DFT results

Crystal, Symmetry, System, Functional, Remark, Result
γ-Ni(111) slab, -, film 12.0 angstroms in thickness, PBEsol, -, density of states within about 0.2 eV of the Fermi level 1.774 states/eV per atom; spin polarisation near the Fermi level -80.89 %; largest spin moment on one atom 0.680 μB
Ba2SrSn2Sb4, C2/m, -, LDA, -, density of states within about 0.2 eV of the Fermi level 0.273 states/eV per atom
NiAuSn6(10-10) slab, "R-3, rhombohedral", film 9.2 angstroms in thickness, r²SCAN+rVV10, -, density of states within about 0.2 eV of the Fermi level 0.399 states/eV per atom
Nb5Ni, -, "slab cut parallel to the (010) plane, t_film ≈ 13 Å, surface ∥ parent {110}_cubic, outermost Nb → V", PBEsol, -, density of states within about 0.2 eV of the Fermi level 1.440 states/eV per atom
Ti2TaMo3(110) slab, "P4mm, tetragonal", film 4.4 angstroms in thickness, HSE06, -, density of states within about 0.2 eV of the Fermi level 0.855 states/eV per atom
Y5PtZn4(110) slab, "P4/mmm, tetragonal", film 7.5 angstroms in thickness, HSE06, -, density of states within about 0.2 eV of the Fermi level 0.724 states/eV per atom
Sc3Au2CuZn3(10-10) slab, "P-62m, hexagonal", film 18.2 angstroms in thickness, LDA, -, density of states within about 0.2 eV of the Fermi level 0.790 states/eV per atom
Be2Hf(11-20) slab, "P6/mmm, hexagonal", film 5.6 angstroms in thickness, TM, -, density of states within about 0.2 eV of the Fermi level 0.878 states/eV per atom
Pd4Cu5(110) slab, "I4/mmm, tetragonal", film 11.3 angstroms in thickness, r2SCAN, -, density of states within about 0.2 eV of the Fermi level 0.533 states/eV per atom
V2Fe3Si(10-10) slab, "P6_3/mmc, hexagonal", film 12.0 angstroms in thickness, vdW-DF2, doubtful, density of states within about 0.2 eV of the Fermi level 1.388 states/eV per atom; spin polarisation near the Fermi level -8.04 %; largest spin moment on one atom 2.461 μB
CaPd2InGa, -, "slab cut parallel to the (100) plane, ~9 Å thick, indexed on the ordered crystal's axes, outermost Ga replaced by Al", r2SCAN, -, density of states within about 0.2 eV of the Fermi level 0.475 states/eV per atom
FeCo6Ni5(001) slab, "Immm, orthorhombic", film 5.2 angstroms in thickness, r2SCAN, -, density of states within about 0.2 eV of the Fermi level 0.871 states/eV per atom; spin polarisation near the Fermi level -64.78 %; largest spin moment on one atom 2.979 μB
TiNiSi-type YPdAl(001) slab, -, film 15.3 angstroms in thickness, r2SCAN, -, density of states within about 0.2 eV of the Fermi level 0.577 states/eV per atom
Pt3Ga, -, "(101) film, about 9 Å thick, with Co for the outermost Pt", HSE06, -, density of states within about 0.2 eV of the Fermi level 0.263 states/eV per atom; spin polarisation near the Fermi level -20.82 %; largest spin moment on one atom 2.399 μB
MgNi2P2(100) slab, "I4/mmm, tetragonal", film 5.7 angstroms in thickness, PBEsol, -, density of states within about 0.2 eV of the Fermi level 0.449 states/eV per atom
La3Ag2Zn, "P4/mmm, tetragonal", -, r²SCAN+SOC, -, density of states within about 0.2 eV of the Fermi level 0.855 states/eV per atom
Ba2Ca3Ag2, C2/m, "(001) surface, 8.8 Å film", mBEEF, -, density of states within about 0.2 eV of the Fermi level 0.839 states/eV per atom
Sc5Zn4Al(101) slab, "P4/mmm, tetragonal", film 13.0 angstroms in thickness, HSE06, -, density of states within about 0.2 eV of the Fermi level 0.593 states/eV per atom
Ni2AuSn2(11-20) slab, "P3m1, trigonal", film 4.3 angstroms in thickness, LDA, -, density of states within about 0.2 eV of the Fermi level 0.777 states/eV per atom
RhPtPd4, C2/m, "(001) surface, 8.4 Å film", r²SCAN+SOC, -, density of states within about 0.2 eV of the Fermi level 1.996 states/eV per atom
CoCrP2, "P2_1/m, monoclinic", -, N12, -, density of states within about 0.2 eV of the Fermi level 0.664 states/eV per atom
YPt2Sn, -, "slab cut parallel to the (10-10) plane, approximately 12 Å thick, with Pd on the outermost Pt sites", HISS, -, density of states within about 0.2 eV of the Fermi level 0.266 states/eV per atom
AuSnSb2, "Cmmm, orthorhombic", -, r2SCAN, -, density of states within about 0.2 eV of the Fermi level 0.435 states/eV per atom; mean Fermi velocity 9.659 10⁵ m/s
La2Zn2In, P4/mbm, "(100) surface, 14.4 Å film", HSE06, -, density of states within about 0.2 eV of the Fermi level 0.678 states/eV per atom